DFT results

DFT-r2SCAN run on AuAl intermetallic, (100) thin film, ca. 13 Å thick, outermost aluminum exchanged for lead (remark: doubtful) finished: D(E) averaged from about 0.2 eV below to about 0.2 eV above EF = 0.329 states/eV per atom
DFT (LDA) run on FeSe (iron monoselenide) (#129), two-dimensional crystal, 3-layer-thick film (remark: doubtful) finished: D(E) averaged from about 0.2 eV below to about 0.2 eV above EF = 0.737 states/eV per atom
DFT-PBEsol run on VNiSi (vanadium nickel silicide) (#216), (110) surface plane, 5.7 Å slab (remark: doubtful) finished: D(E) averaged from about 0.2 eV below to about 0.2 eV above EF = 0.567 states/eV per atom, DOS spin polarization near EF = -10.35 %
r²SCAN+rVV10 run on ScPt3 intermetallic, (111) thin film, ca. 9 Å thick, outermost scandium exchanged for lanthanum finished: D(E) averaged from about 0.2 eV below to about 0.2 eV above EF = 0.850 states/eV per atom
DFT (LDA) run on PaC2 (protactinium dicarbide), (001) thin film, ≈9-Å-thick layer finished: D(E) averaged from about 0.2 eV below to about 0.2 eV above EF = 0.793 states/eV per atom
DFT-PBEsol run on ordered CaSn0.5Ge0.5, (010) thin film, thickness ≈ 9 Å, indices referred to the ordered cell finished: D(E) averaged from about 0.2 eV below to about 0.2 eV above EF = 0.663 states/eV per atom
DFT-PBE run on ScSb, (001) film, about 12 Å thick finished: D(E) averaged from about 0.2 eV below to about 0.2 eV above EF = 0.179 states/eV per atom
DFT-PBE run on MnSTe (Pca21), (100) surface, 5.9 Å film (remark: doubtful) finished: D(E) averaged from about 0.2 eV below to about 0.2 eV above EF = 0.358 states/eV per atom, DOS spin polarization near EF = -17.46 %
DFT (LDA) run on TaS2 (tantalum disulphide) (#166), two-dimensional crystal, 2-layer-thick film finished: D(E) averaged from about 0.2 eV below to about 0.2 eV above EF = 0.496 states/eV per atom
DFT (LDA) run on Sn2AsI (#166) finished: D(E) averaged from about 0.2 eV below to about 0.2 eV above EF = 0.128 states/eV per atom
DFT (LDA) run on ordered Hf0.75Ti0.25C (#166), (11-20) surface plane, 8.0 Å slab finished: D(E) averaged from about 0.2 eV below to about 0.2 eV above EF = 0.415 states/eV per atom
rev-vdW-DF2 run on MoB2 (molybdenum diboride), (11-20) thin film, ca. 11 Å thick, outermost molybdenum exchanged for tungsten finished: D(E) averaged from about 0.2 eV below to about 0.2 eV above EF = 0.480 states/eV per atom
DFT-r2SCAN run on Nb2C (niobium hemicarbide) (#62), (100) surface plane, 21.7 Å slab finished: D(E) averaged from about 0.2 eV below to about 0.2 eV above EF = 0.424 states/eV per atom
DFT-PBEsol run on NbMo intermetallic (#221), (110) surface plane, 13.7 Å slab finished: D(E) averaged from about 0.2 eV below to about 0.2 eV above EF = 0.822 states/eV per atom
DFT-r2SCAN run on CaGe (calcium germanide) (#63) finished: D(E) averaged from about 0.2 eV below to about 0.2 eV above EF = 0.349 states/eV per atom
DFT-r2SCAN run on TiGeSi (#14), (010) surface plane, 4.9 Å slab finished: D(E) averaged from about 0.2 eV below to about 0.2 eV above EF = 0.578 states/eV per atom
DFT-r2SCAN run on LuNi2B2C (lutetium nickel borocarbide) (#139) finished: D(E) averaged from about 0.2 eV below to about 0.2 eV above EF = 0.500 states/eV per atom
DFT-PBE run on TaNbC (tantalum niobium carbide) (#156), (11-20) surface plane, 4.7 Å slab finished: D(E) averaged from about 0.2 eV below to about 0.2 eV above EF = 0.845 states/eV per atom
DFT (LDA) run on InP (indium monophosphide), (001) thin film, ≈14-Å-thick layer finished: D(E) averaged from about 0.2 eV below to about 0.2 eV above EF = 0.583 states/eV per atom
LDA (VWN) run on LiZn intermetallic, (111) thin film, ca. 14 Å thick, outermost zinc exchanged for gallium finished: D(E) averaged from about 0.2 eV below to about 0.2 eV above EF = 0.314 states/eV per atom
DFT-PBE run on VMoN2 (vanadium molybdenum nitride) (#164), (10-10) surface plane, 7.3 Å slab finished: D(E) averaged from about 0.2 eV below to about 0.2 eV above EF = 0.659 states/eV per atom
DFT-PBEsol run on ordered NiGe0.5Si0.5 (#31), (100) surface plane, 8.5 Å slab finished: D(E) averaged from about 0.2 eV below to about 0.2 eV above EF = 0.467 states/eV per atom
DFT (LDA) run on VCr3B3C (#38), (010) surface plane, 7.3 Å slab (remark: doubtful) finished: D(E) averaged from about 0.2 eV below to about 0.2 eV above EF = 0.828 states/eV per atom
DFT-PBE run on ordered Ta0.5Nb0.5N (#187), (11-20) surface plane, 7.4 Å slab finished: D(E) averaged from about 0.2 eV below to about 0.2 eV above EF = 0.537 states/eV per atom
DFT-PBE run on Cu2ScN2I (#119), (100) surface plane, 4.0 Å slab (remark: doubtful) finished: D(E) averaged from about 0.2 eV below to about 0.2 eV above EF = 0.257 states/eV per atom
r²SCAN+D4 run on ordered Ca0.75Sr0.25 (#221), (111) surface plane, 12.9 Å slab (remark: doubtful) finished: D(E) averaged from about 0.2 eV below to about 0.2 eV above EF = 1.343 states/eV per atom
DFT (LDA) run on ordered Ga0.5Al0.5Sb (#8), (010) surface plane, 5.6 Å slab finished: D(E) averaged from about 0.2 eV below to about 0.2 eV above EF = 0.354 states/eV per atom
DFT (LDA) run on BaZrTe6 (Amm2) (remark: doubtful) finished: D(E) averaged from about 0.2 eV below to about 0.2 eV above EF = 0.376 states/eV per atom
DFT-PBEsol run on Sb2Te3 (diantimony tritelluride) (#71), (100) surface plane, 6.5 Å slab (remark: doubtful) finished: D(E) averaged from about 0.2 eV below to about 0.2 eV above EF = 0.399 states/eV per atom
DFT-PBE run on rocksalt zirconium(IV) carbide (#225) finished: D(E) averaged from about 0.2 eV below to about 0.2 eV above EF = 0.150 states/eV per atom, average Fermi velocity = 5.620 10⁵ m/s
revPBE run on PtInGa intermetallic (#216) finished: D(E) averaged from about 0.2 eV below to about 0.2 eV above EF = 0.376 states/eV per atom, average Fermi velocity = 11.08 10⁵ m/s
WC run on TiC, (001) film, about 9 Å thick finished: D(E) averaged from about 0.2 eV below to about 0.2 eV above EF = 0.172 states/eV per atom